Simulation summary

According to DFT (r2SCAN), Ho₂MgTiO₆ (space group P2₁/c, no. 14) has a V/N of 11.1 Å^3/atom.
At the DFT (r2SCAN) level, LuNb2B4 (space group Immm) shows a V/N of 11.2 Å^3/atom.
At the hybrid DFT (HSE06) level, BaAg₂Te₂ (space group Pnma, no. 62) shows a computed smallest valence-to-conduction band separation at the same k-point of 1.45 eV.
In experiments on FeF2 (P42/mnm), the density is 4.28 g/cm³ (rutile) and the cohesive energy is 4.29 eV per atom (heats of formation). At the DFT (r2SCAN) level, rutile-type iron(II) fluoride shows a theoretical density of 4.33 g/cm3, an energy relative to the most stable decomposition products of -39 meV atom⁻¹ and a cohesive energy of 4.51 eV atom⁻¹.
According to the Bethe-Salpeter equation (on r2SCAN's bands), Sr2H2Te (space group P-3m1) has a S1 exciton binding energy (BSE) of 0.370 eV, a ΔEST of 47.5 meV, an oscillator strength f of the lowest-energy bright exciton, maximized over light polarization of 0.5 per nm³, a total oscillator strength per unit volume of the lowest-energy bright exciton of 0.32 per nm³, an energy of the first non-dark singlet exciton relative to the lowest singlet of 0.000 meV and an E(first bright exciton) − E(S1) of 0.000 meV.
According to DFT (r2SCAN), Ho₃O₂Se (space group P3̄m1, no. 164) (remark: 4f levels left out) has a computed energy gap of 0.00 eV.
At the hybrid DFT (HSE06) level, monoclinic wolframite scandium niobate shows a lattice thermal conductivity along the a axis at 300 K from the Boltzmann transport equation with HSE06 of 8.80 W m-1 K-1, a bb component of the lattice thermal conductivity tensor at 300 K (BTE with HSE06 force constants) of 5.90 W m-1 K-1, a phonon thermal conductivity along c at 300 K from Boltzmann transport calculations with the HSE06 hybrid functional of 10.81 W m-1 K-1, a HSE06 BTE mean free path Λ50 at 50% thermal conductivity accumulation at 300 K of 24.1 nm, a direction-averaged LTC in the isotopically pure limit at 300 K (phonon BTE at the HSE06 level) of 8.51 W m-1 K-1 and a 4-phonon scattering normalised by total scattering for heat-transporting modes at 300 K (phonon Boltzmann equation, HSE06 hybrid DFT) of 3.9 %.
According to DFT (r2SCAN), the (112̄0) ScHf surface (space group P6̄m2, no. 187) has a work function φ of 3.19 eV.
At the r2SCAN+rVV10 level, ZnSiAsP (space group I2₁2₁2₁, no. 24) shows an aa component of the lattice thermal conductivity tensor at 300 K (BTE with r2SCAN force constants) of 21.42 W m-1 K-1, a component of the lattice thermal conductivity tensor along b at 300 K (DFT-r2SCAN, BTE) of 20.76 W m-1 K-1, a c-axis κ_lat at 300 K from first-principles Boltzmann transport (r²SCAN) of 19.70 W m-1 K-1, a phonon MFP at 50% of cumulative κL at 300 K from the Boltzmann transport equation with r2SCAN of 332.4 nm, a direction-averaged phonon thermal conductivity of the isotopically pure crystal at 300 K from the Boltzmann transport equation with r2SCAN of 21.37 W m-1 K-1 and a four-phonon contribution to the total scattering rate of heat-carrying phonons at 300 K (BTE, r2SCAN) of 6.9 %.
At the DFT (r2SCAN) level, barium cadmium niobate (space group P3̄m1, no. 164) (remark: without LO-TO splitting) shows a highest-frequency Γ mode without LO–TO splitting of 816 cm-1.
According to r2SCAN+rVV10, ordered In₀.₈₇₅Al₀.₁₂₅P (space group F4̄3m, no. 216) has a bulk elastic modulus of 73 GPa.
According to Boltzmann equation in r2SCAN, with K's mass set to 4, K₂Zn₃SiAs₄ (space group C222, no. 21) (temperature: 300, grain: 50, mass of: K, mass: 4.0) has a mean phonon thermal conductivity κph for 50 nm grains at 300 K from the Boltzmann transport equation with r2SCAN force constants and an altered mass for one atomic species of 1.50 W m-1 K-1.
At the r2SCAN+rVV10 level, CaAgInSe₃ (space group Cm, no. 8) shows an E_form of -0.96 eV atom⁻¹.
At the r2SCAN+rVV10 level, RbYTe₂ (space group P6₃/mmc, no. 194) shows a largest eigenvalue of κ_lat (r2SCAN, phonon BTE, T = 300 K) of 3.10 W m-1 K-1.
According to r2SCAN+U, ScCr(BO₃)₂ (space group R3̄, no. 148) (remark: the magnetic order is undecided) has a magnetic moment of 0.30 Bohr magnetons per atom.
According to r2SCAN, with independent particles, YPt₂Si (space group Pnma, no. 62) has an extinction coefficient k of the film at 365 nm of 2.25 and a film n at 365 nm of 2.52.